| Compound | Case | Functional | Remark | Result |
|---|---|---|---|---|
| solid Si3NH9 (SMILES [SiH3]N([SiH3])[SiH3]) | molecular crystal, space group P-1, 2 formula units per primitive cell | PBE0-D4//rev-vdW-DF2 | the same calculation in rev-vdW-DF2 missed its lab check on differences between like compounds; melting and decomposition are ignored | log10 of the vapor pressure in Pa at -100 °C -2.2; log10 of the vapor pressure in Pa at -50 °C 1.7; log10 of the vapor pressure in Pa at 0 °C 4.1; log10 of the vapor pressure in Pa at 25 °C 5.0; T_sub at a vapor pressure of 1 Torr 231 K |
| β-Si3N4 | vacant N site complexed with B substituting for Si, charge -1, spin 1/2, on the N site with 3 Si at a mean 1.73 Å, about Cs symmetry, nucleus: Si with 3 N at 1.81 to 1.83 Å, with the most spin, mean of 2 alike | DD-PBE0 on HSE06 geometries | this charge is never the stable one; the isotropic part lacks core polarization | ²⁹Si Fermi contact term -973 MHz; anisotropic part b of the silicon-29 hyperfine interaction (where A∥ = a + 2b) -29.1 MHz |
| amorphous mixed oxide of indium, gallium and zinc in the atomic proportions 1:1:4 | Zn atom (bonded to 4 O; 2.58 Å from the defect) at interstitial H (charge -1; as a hydroxyl; nearest metals Ga at 2.4 Å, Zn at 2.5 Å, Zn at 2.6 Å, Ga at 2.8 Å and Ga at 3.0 Å) | LAK on r2SCAN geometries | such values missed their lab check; a learned potential made the glass; it may ionize in a larger cell; metals trap two of the electrons, and in HSE06 such forms are almost never as stable as charge +1 | ⁶⁷Zn quadrupolar coupling constant C_Q 14.1 MHz |
| amorphous In-Zn-O with In:Zn = 1:1 | O atom (bonded to 3 In and 1 Zn at 2.10 to 2.28 Å) (the lower in coupling of 2 such), defect-free, quenched sample 1 | r2SCAN | such values missed their lab check; a learned potential made the glass; the sign means little, as η is near 1 | C_Q(¹⁷O) -2.20 MHz; electric field gradient asymmetry parameter 0.91 |